DFT results

Formula; Space group; Case; Functional; Remark; Excess energy over the bulk crystal (0 K) [eV/atom]; Excess energy per nominal surface area (0 K) [J/m²]
CoSi; P213; free-standing 1.86 nm thick (110) film, 36 atomic layers, both faces Si-terminated and cut 0.58 Å above the next Co/Si layer; PBEsol on rescaled r²SCAN geometries; not checked against measurements; 0.170; 2.40